Computed values

| crystal | case | functional | remark | O K-edge onset energy relative to that of the same atom in the defect-free cell [eV] | E_centroid(with defect) − E_centroid(without defect) for the same atom's O K-edge absorption [eV] |
|---|---|---|---|---|---|
| a-InGaZnO4 | O atom (neighbours Zn at 1.89 Å (which has 4 O), Ga at 1.97 Å (4 O), In at 2.37 Å (6 O), In at 2.37 Å (6 O); 1.89 Å from the defect) at an O vacancy (charge 0; the missing O was bonded to 1 In and 2 Ga; nearest metals Ga at 1.6 Å, Ga at 1.8 Å, In at 2.3 Å, Zn at 2.9 Å and Zn at 3.0 Å) | r2SCAN with half a core hole | such values missed their lab check; a learned potential made the glass | -0.54 | -0.40 |